According to TASK, C14 ScRu$_{2}$ (remark: not checked against measurements) has a total Fermi surface area, summed over both spins of 30.0 Å⁻², a ⟨v$_{F}$⟩ of 3.73 ×10⁵ m/s and a g(E$_{F}$), electronic density of states per atom at the Fermi level of 0.945 states/(eV atom).

According to r2SCAN with HSE06 band edges, interstitial argon in cubic indium oxide (using elemental reference phases for the atomic chemical potentials) (remark: a lower state may be missing; not checked against measurements) has a ΔH$_{f}$ (E$_{F}$ = E$_{VBM}$ + E$_{g}$/2) of 5.16 eV and a favored charge state for the Fermi level at the gap center of 0.00 e.

According to LAK on r2SCAN geometries, an In atom (bonded to 5 O; 3.90 Å from the defect) at an O vacancy holding two H (charge 0; as two H on metals; the missing O was bonded to 3 Zn; nearest metals Zn at 1.6 Å, Zn at 2.1 Å, Zn at 2.3 Å, Zn at 3.1 Å and In at 3.7 Å) in non-crystalline InGaZnO$_{4}$ formed by cooling at 270 kelvin per picosecond (remark: such values missed their lab check, which had only other elements; a learned potential made the glass) has a ¹¹⁵In quadrupolar coupling constant C_Q of -230 MHz.

According to r2SCAN+rVV10//rev-vdW-DF2, the reaction CH* → C* + H* on Ru/Si-terminated CsCl-type RuSi(110) (remark: not checked against measurements) has a surface reaction energy ΔE, each adsorbate in its own cell of 0.34 eV.

According to LAK on r2SCAN geometries, an In atom (bonded to 6 O; 2.53 Å from the defect) at interstitial H (charge +1; as a hydroxyl; nearest metals Zn at 2.5 Å, Zn at 2.5 Å, In at 2.5 Å, Ga at 2.8 Å and Ga at 2.8 Å) in amorphous oxide with a metal composition of In:Ga:Zn = 4:2:3 (remark: such values missed their lab check, which had only other elements; a learned potential made the glass) has a ¹¹⁵In quadrupolar coupling constant C_Q of -367 MHz.

According to r2SCAN+rVV10, the reaction Si-N + NH3 → Si-NH2 + H-N of one molecule with one Si-N bond in amorphous SiOCN (hydrogen content 11 at.%, cell composition Si$_{40}$O$_{40}$N$_{18}$C$_{10}$H$_{14}$) (at one 1.77 Å bond picked as typical, with the attacked Si bonded to 1 O and 3 N, and the leaving N to 3 Si at angles of 119° and 122° to the bond, with the molecule beside it, before it reacts) (remark: the glass is a bond-switching model) has an atoms-in-molecules (AIM) charge on the Si undergoing attack of 3.11 e, a Bader charge of the leaving nitrogen of -2.30 e, a net Bader charge on the reacting molecule's N of -1.24 e and a Bader charge q(H) of the transferred atom of 0.40 e.

According to RPBE + transition-state theory with r2SCAN vibrations, interstitial Si in PdSi (Pnma) (remark: the same calculation in r2SCAN missed its lab check on diffusion in compounds; its lowest form is Si on Pd's site plus Pd interstitial) has a log₁₀ of the defect's own diffusivity parallel to b (cm²/s, not multiplied by defect concentration) at 300 °C of -7.9.

According to DFT-r2SCAN, intermetallic La$_{2}$Rh$_{7}$ (R$\bar{3}$m) has an a$_{hex}$ of 5.303 Å and a lattice parameter c (hexagonal setting) of 39.527 Å.

According to PBEsol on HSE06 geometries, carbon incorporated on the oxygen sublattice in o-hafnium oxide (Pca2$_{1}$) (charge -1, spin 1/2, on the O site with 4 Hf at a mean 2.18 Å, about C1 symmetry, nucleus: Hf with 6 O at 2.05 to 2.26 Å and 1 C at 2.13 Å, 2.13 Å from the atom with the most spin) (remark: the electron may be partly the host's own; the isotropic part lacks core polarization) has a Hf-177 isotropic HFCC of 9.88 MHz and a dipolar ¹⁷⁷Hf hyperfine coupling constant T (A∥ = a$_{iso}$ + 2T) of 3.00 MHz.

At the HISS level, oxygen vacancy with incorporated nitrogen near the interface between amorphous Al$_{2}$O$_{3}$ and the amorphous SiO$_{2}$ beneath it (in the amorphous Al$_{2}$O$_{3}$, 0.6 Å away from interface 1) (remark: one site in one model; an unsure charge correction; the same calculation in HSE06 missed its lab check) shows a (+2/+1) charge transition level above the VBM of amorphous Al$_{2}$O$_{3}$ of 1.93 eV and a (+1/0) charge transition level above the VBM of amorphous Al$_{2}$O$_{3}$ of 2.28 eV.

According to optB88-vdW//rev-vdW-DF2, the reaction cyclo[CH(SiCl2)CHCHCHCH]* → (Cp)* + SiCl2* on Ni/Si-terminated NiSi(010) (axes b < a < c) (remark: the same calculation in rev-vdW-DF2 missed its lab check) has a forward activation barrier from the adsorbed reactant of 1.01 eV.

At the RPBE//rev-vdW-DF2 level, the elementary step MoO$_{2}$Br$_{2}$* → MoO$_{2}$Br* + Br* on the Si termination of tetragonal MoSi$_{2}$(112) at 12.1 nm⁻² O precoverage (periodic surface cell of 1.24 square nanometres) (remark: this method puts whole depositions too far uphill; the surface itself rearranges; the layer rearranges into a higher form than its reference, and a lower one may exist; it may split as it lands; the layer has a lower arrangement that the search missed; may include a further rebuilding of the surface) shows a surface reaction energy ΔE, each adsorbate in its own cell of 0.76 eV.

According to HSE06 ΔSCF on r2SCAN geometries, the metal atom (of those within 4 Å) whose 1s level changes most at an O vacancy (charge +2) in indium zinc oxide (amorphous, 1 In per 1 Zn) (remark: not checked against measurements; a learned potential made the glass; some sites include a lasting rearrangement of the glass) has a dispersion (1 s.d.) of zinc 2p core-level shifts among the 9 such sites occupied by zinc of 0.34 eV.

According to RPBE ΔSCF on r2SCAN+rVV10 geometries, a surface Mo atom (bonded to 10 Mo, and to N of the adsorbate; 0.1 Å above the adsorbate-free surface's top heavy atom; one of 3 alike) beside adsorbed atomic N on Mo(110) (clean surface) (surface coverage 0.89 nm⁻²) has a Mo 3d5/2 core-level binding energy (CLBE, Fermi-level reference, aligned to one measured peak) of 227.92 eV and a Mo 3d5/2 core-level shift with respect to the substrate line of 0.02 eV.

At the one-shot HSE06 on r2SCAN+rVV10 orbitals and geometries level, a free-standing GeO$_{2}$(001) thin film (rutile, P42/mnm, 7 cation layers) (uncovered surfaces) (remark: not checked against measurements; the k-mesh can miss a band edge) shows an ionization energy averaged over both surfaces of 8.15 eV, a mean of the top- and bottom-surface EAs of 5.61 eV and a computed band gap E$_{g}$ (counting any surface states) of 2.54 eV.

At the r2SCAN with semicore states level, an O atom (bonded to 1 Ga and 3 Zn at 1.93 to 2.09 Å) in amorphous In-Ga-Zn oxide (In:Ga:Zn = 1:3:6) (defect-free, quenched sample 1) (remark: such values missed their lab check; a learned potential made the glass; the sign means little, as η is near 1) shows a ¹⁷O quadrupolar coupling constant C_Q of -1.25 MHz.

According to optB88-vdW//rev-vdW-DF2, adsorbed SiH$_{3}$CH$_{3}$ on Si-terminated NiSi$_{2}$(111) (remark: the same calculation in rev-vdW-DF2 missed its lab check on binding energies) has a harmonic Gibbs free energy of adsorption at 10 Pa and 200 °C of 0.71 eV, a harmonic Gibbs free energy of adsorption at 10 Pa and 300 °C of 0.91 eV and a harmonic Gibbs free energy of adsorption at 10 Pa and 400 °C of 1.11 eV.

At the HSE06 on r2SCAN geometries level, an Li atom dissolved interstitially in amorphous Ta$_{3}$N$_{5}$ (defect charge +1, E$_{F}$ at mid-gap, mean over cells (lowest-energy site in each)) (remark: not checked against measurements; a learned potential made the glass) shows an E$_{sol}$ vs. isolated Li atom of -4.45 eV.

According to r2SCAN+rVV10//rev-vdW-DF2, Ti(NH)Br$_{2}$(ads) → TiNBr$_{2}$(ads) + H(ads) on TiN(100) with mixed N/Ti termination (remark: this method puts whole depositions too far uphill) has a surface reaction energy ΔE, each adsorbate in its own cell of 0.57 eV.

At the r2SCAN+rVV10//rev-vdW-DF2 level, the reaction BHF* → BH* + F* on Ir(211) (remark: the same calculation in rev-vdW-DF2 missed its lab check) shows a forward activation barrier from the adsorbed reactant of 0.78 eV.

At the r2SCAN+rVV10 level, SiCl$_{4}$ on clean Ag(111) (adsorbed without dissociation, 0.87/nm²) (remark: at best metastable, as a reacted form is lower in r2SCAN+rVV10) shows a shortest non-bonded adsorbate Cl to surface Ag distance of 3.24 Å and a maximum adsorption-induced Si–Cl bond length change of 0.005 Å.

According to transition-state theory on HSE06-D3(BJ)//r2SCAN+rVV10, tricarbonyl(trimethylenemethane)ruthenium adsorbed on methyl-terminated amorphous SiO$_{2}$ with residual OH (2.8 Si-CH$_{3}$ and 1.4 OH per nm²), a model of SiOCH (1.45 nm² periodic slab model) (remark: not checked against measurements; one patch of a glass that a learned potential made; the slab may have a lower form) has an activation energy for molecular desorption from the Arrhenius equation at 250 °C of 0.59 eV, a log10 of the first-order rate constant for molecular desorption in s⁻¹ at 150 °C of 10.5, a log10 of the first-order rate constant for molecular desorption in s⁻¹ at 250 °C of 11.8 and a log10 of the first-order rate constant for molecular desorption in s⁻¹ at 350 °C of 12.7.

At the LC-ωPBE-D3(BJ)/SMD//B3LYP-D4 level, aqueous Si-N bond rupture in the Si(OSiH$_{3}$)(NH$_{2}$)$_{2}$-NHSiH$_{3}$ cluster model of Si oxynitride with OH⁻ as the etching species (associative attack at 1 molar etchant, with 3 more water molecules included explicitly) (remark: this method missed its lab check; in ωB97M-V/SMD it lies below a neighboring minimum, so is no barrier from that side) shows a G(TS3, Si-N breaking) − ΣG(isolated reactants) at 25 °C of 53.0 kJ/mol.

According to ωB97X-D3(BJ), gaseous Ga(iPr)⁺ (doublet, cation of: isopropylgallium) has a ZPE correction of 2.488 eV.